Simulation summary

Q: What does DFT-HSE06 give for Nb3N [R-3c]?
A: The formation energy is -0.7 eV per atom.

Q: What does DFT-r2SCAN give for MgZn2Se2Te [Imm2, orthorhombic]?
A: The formation energy is -0.9 eV per atom.

Q: What does N12 give for NaPS2 [C2/c, monoclinic]?
A: The formation energy is -0.5 eV per atom.

Task: estimate the DFT-PBEsol result for CrTiSi3C5 [P3m1].
Answer: formation energy 0.0 eV per atom

Task: estimate the OFR2 result for Ag2Ga3Al3 [R32] (remark: doubtful: it includes the strain energy of another functional's geometry).
Answer: formation energy 0.1 eV per atom

Q: What does GAM give for Ti2NbFe2Pd [I4/mmm, tetragonal]?
A: The formation energy is -0.1 eV per atom.

Task: estimate the PBEsol+D3 result for barium tetrafluorostannate (BaSnF4) [Amm2, orthorhombic].
Answer: formation energy -3.2 eV per atom

Task: estimate the DFT-r2SCAN result for Mg3ZnCd2Cl6 [C2/m, monoclinic] (remark: doubtful: it relaxed to a cell whose proportions differ from the given one's by over 8%).
Answer: formation energy -1.4 eV per atom

Q: What does r2SCAN+D4 give for Hg8S6TeSe [Pm]?
A: The formation energy is -0.2 eV per atom.

Q: What does mBEEF give for LaZr5Al4 [P4/mmm] (remark: doubtful: it includes the strain energy of another functional's geometry)?
A: The formation energy is -0.3 eV per atom.

Task: estimate the DFT-PBEsol result for Ca2MgNAs [P4/mmm, tetragonal].
Answer: formation energy -1.1 eV per atom

Task: estimate the DFT-PBEsol result for Ca4RuIrRh2N4 [Fmmm, orthorhombic].
Answer: formation energy -0.6 eV per atom

Q: What does vdW-DF-C09 give for Ti3Te4 [R-3m, rhombohedral] (remark: doubtful: it includes the strain energy of another functional's geometry)?
A: The formation energy is -0.5 eV per atom.

Q: What does RPA@r2SCAN give for LaAuS2 [C2/m, monoclinic]?
A: The formation energy is -1.5 eV per atom.

Q: What does DFT-PBEsol give for In5PAs4 [R3m, rhombohedral]?
A: The formation energy is -0.2 eV per atom.

Q: What does DFT-r2SCAN give for CsTaTeO6 [P312]?
A: The formation energy is -2.1 eV per atom.